First-principles data

LDA run on Cl1 Cs1 F2 in Pnnm finished: hole conductivity effective mass (directional harmonic mean) = 4.231 mₑ
MGGAC run on Al1 Cs2 F1 H4 in P4/mmm finished: hole conductivity effective mass (directional harmonic mean) = 1.155 mₑ
LDA run on ordered W₀.₅Mo₀.₅S₂ in Pc, two-dimensional structure, 1 monolayer finished: hole conductivity effective mass (directional harmonic mean) = 0.490 mₑ
r2SCAN+D3(BJ) run on TaIrGe in F-43m finished: hole conductivity effective mass (directional harmonic mean) = 0.637 mₑ
GGA-PBEsol run on Ce2S3O in Pn-3m finished: hole conductivity effective mass (directional harmonic mean) = 0.863 mₑ, highest Γ-point phonon frequency of the simulation cell = 327.4 cm^-1
r2SCAN+rVV10 run on MoSeTe in Imm2 finished: hole conductivity effective mass (directional harmonic mean) = 1.283 mₑ
r2SCAN+rVV10 run on VCrCl4I2 in C2/m (remark: not the ground state; doubtful) finished: hole conductivity effective mass (directional harmonic mean) = 4.028 mₑ
r²SCAN run on Ga5Sb3Se3 in Pmm2 finished: hole conductivity effective mass (directional harmonic mean) = 0.206 mₑ, G_Hill = 21.95 GPa, VRH-averaged elastic modulus E = 55.22 GPa, Poisson's ratio νH in the Hill approximation = 0.258, vL (polycrystal) = 3.631 km/s, transverse acoustic velocity vT in polycrystalline form = 2.073 km/s
GGA-PBEsol run on Hg2GeSiP4 in I-4 finished: hole conductivity effective mass (directional harmonic mean) = 0.136 mₑ, G_Hill = 40.73 GPa, VRH-averaged elastic modulus E = 104.4 GPa, elastic stiffness coefficient c11 = 117.8 GPa, elastic stiffness coefficient c12 = 60.14 GPa, elastic stiffness coefficient c13 = 62.70 GPa
mBEEF run on Mo1 S6 Sn1 W1 in Cm finished: hole conductivity effective mass (directional harmonic mean) = 1.439 mₑ
r2SCAN+D3(BJ) run on Ba1 H6 Mg1 Sr1 in P3m1 finished: hole conductivity effective mass (directional harmonic mean) = 1.015 mₑ, median optical excitation energy = 6.543 eV
GLLB-SC run on P1 S4 Sc1 in P-1, two-dimensional structure, 1 monolayer finished: hole conductivity effective mass (directional harmonic mean) = 1.667 mₑ
GGA-PBEsol run on Ba1 H1 I1 Se1 in Cmc2₁ finished: hole conductivity effective mass (directional harmonic mean) = 1.740 mₑ
GGA-PBEsol run on Ba6 O8 Ti1 in Fm-3m (remark: doubtful: two programs disagree under PBEsol) finished: hole conductivity effective mass (directional harmonic mean) = 0.985 mₑ
vdW-DF3-opt2 run on Ca5 O6 Zn1 in C2/m finished: hole conductivity effective mass (directional harmonic mean) = 1.129 mₑ
rev-vdW-DF2 run on Mo1 S4 Te2 W2 in Cm, two-dimensional structure, 1 monolayer finished: hole conductivity effective mass (directional harmonic mean) = 8.313 mₑ
GGA-PBEsol run on Cd8 O16 Ti1 Zr3 in P2 finished: hole conductivity effective mass (directional harmonic mean) = 1.667 mₑ, median optical excitation energy = 6.526 eV, mixing energy relative to Cd₂TiO₄ and Cd₂ZrO₄ in the P4322 structure = 3.259 meV per atom
HISS run on Bi1 Cl6 Co1 Rb1 in P312 (remark: doubtful) finished: hole conductivity effective mass (directional harmonic mean) = 8.960 mₑ
GGA-PBEsol run on Au3 C6 Li2 Na1 in R32 (remark: doubtful) finished: hole conductivity effective mass (directional harmonic mean) = 1.156 mₑ
LDA run on ordered InSe₀.₇₅S₀.₂₅ in P2/m, two-dimensional structure, 1 monolayer (remark: doubtful) finished: hole conductivity effective mass (directional harmonic mean) = 3.691 mₑ
r2SCAN+D3(BJ) run on O1 Po1 Th1 in P4/nmm, two-dimensional structure, 1 monolayer finished: hole conductivity effective mass (directional harmonic mean) = 0.267 mₑ
WC run on Pb1 S6 Sn1 Sr4 in C2 finished: hole conductivity effective mass (directional harmonic mean) = 1.105 mₑ
vdW-DF-cx run on Ag1 Au1 Ba1 F12 in Pmm2 (remark: doubtful: the gap is so narrow that the bands may be inverted) finished: hole conductivity effective mass (directional harmonic mean) = 4.525 mₑ
r²SCAN run on Cd8 S1 Se4 Te3 in Cm finished: hole conductivity effective mass (directional harmonic mean) = 0.269 mₑ, mixing energy relative to Cd₂SeS and Cd₂TeSe in the Pmc21 structure = 11.19 meV per atom
GLLB-SC run on ordered Sn₂.₅Si₀.₅N₄ in R-3m finished: hole conductivity effective mass (directional harmonic mean) = 0.921 mₑ
r²SCAN run on Bi1 Ca2 O7 Sb1 in Imma (remark: doubtful) finished: hole conductivity effective mass (directional harmonic mean) = 1.877 mₑ
EV93 run on Cu1 La3 O6 in P2/m finished: hole conductivity effective mass (directional harmonic mean) = 2.707 mₑ
rVV10 run on Hg1 Po1 Se2 in C2/m, two-dimensional structure, 4-layer-thick film (remark: doubtful: the gap is so narrow that the bands may be inverted) finished: hole conductivity effective mass (directional harmonic mean) = 0.970 mₑ
GGA-PBEsol run on CdZn4S4Se in I-4m2 finished: hole conductivity effective mass (directional harmonic mean) = 0.322 mₑ, G_Hill = 28.83 GPa, VRH-averaged elastic modulus E = 76.32 GPa, elastic stiffness coefficient c11 = 118.6 GPa, elastic stiffness coefficient c12 = 36.12 GPa
r²SCAN run on Ag1 Ga1 P2 S6 in C2 finished: hole conductivity effective mass (directional harmonic mean) = 0.894 mₑ
GGA-PBEsol run on Pb2 Se1 Sr1 Te2 in C2 (remark: doubtful) finished: hole conductivity effective mass (directional harmonic mean) = 0.214 mₑ
GGA-PBEsol run on Ca2ZnO3 in Cmc21 (remark: doubtful) finished: hole conductivity effective mass (directional harmonic mean) = 2.010 mₑ